DFT results

Within vdW-DF-C09, Ti3Zn (Pm-3n) is found to have an E_form of -0.17 eV per atom.
lithium zirconium chloride (R-3) was studied in r2SCAN+D3(BJ), where its E_form equals -2.17 eV per atom.
Within PET-OMat-S (machine-learned potential), Ba2Ni2SnSbGe4 (Amm2) is found to have an E_form of -0.43 eV per atom.
YZrPd2Sb2 (P-3m1) was studied in MACE-MPA-0 (machine-learned potential), where its E_form equals -0.88 eV per atom.